[r2SCAN meta-GGA] Na2FeCrS4 (P2/c): net magnetic moment μ = 0.0 Bohr magnetons per atom
[r2SCAN meta-GGA] monoclinic BaTe₂O₇ (P2/c, monoclinic): rigidity modulus = 34 GPa, Young's modulus E = 86 GPa
[r2SCAN meta-GGA] orthorhombic CaMg₇Te₁₆O₄₀ (P222, orthorhombic): electronic dielectric permittivity εel (r2SCAN meta-GGA) = 3.84
[r2SCAN+rVV10] trigonal Rb₃As₂Cl₉ (P3̄m1, trigonal): crystal density = 3.12 g cm⁻³, energy above the convex hull of competing phases = -35 meV/atom, atomization energy per atom = 3.01 eV/atom